| formula | case | theory | remark | result |
|---|---|---|---|---|
| SiO<sub>2</sub> glass | one Cl2 molecule, at rest in the lowest-energy site of one cell, centered 3.09 Å from the nearest atom of the pristine glass, shortest contact Cl–O 3.11 Å | r2SCAN+rVV10 | a learned potential made the glass | highest harmonic normal-mode frequency of the gas species with the glass network fixed 550 cm^-1; 2nd highest guest harmonic frequency in the frozen-host approximation 120 cm^-1; harmonic wavenumber ν̃ of the 3rd highest guest mode in a rigid glass matrix 110 cm^-1; ω<sub>harm</sub> of the guest (4th highest mode, fixed host) 70 cm^-1; ω<sub>harm</sub> of the guest (5th highest mode, fixed host) 50 cm^-1; ω<sub>harm</sub> of the guest (6th highest mode, fixed host) 50 cm^-1 |
| methyl-terminated OSG (SiCOH) with Me/Si ≈ 0.67 (Si<sub>27</sub>C<sub>18</sub>O<sub>45</sub>H<sub>54</sub> cell) | one HF molecule, at the transition state in the bottleneck of one simulation cell, centered 1.94 Å from the nearest atom of the unperturbed glass, shortest contact H···O 2.08 Å | r2SCAN+rVV10 | the glass is a bond-switching model; one of the path's saddles is unconfirmed, so the barrier may be too low; a lower path may be missing | highest harmonic normal-mode frequency of the gas species with the glass network fixed 3890 cm^-1; 2nd highest guest harmonic frequency in the frozen-host approximation 540 cm^-1; harmonic wavenumber ν̃ of the 3rd highest guest mode in a rigid glass matrix 200 cm^-1; ω<sub>harm</sub> of the guest (4th highest mode, fixed host) 100 cm^-1; ω<sub>harm</sub> of the guest (5th highest mode, fixed host) 90 cm^-1 |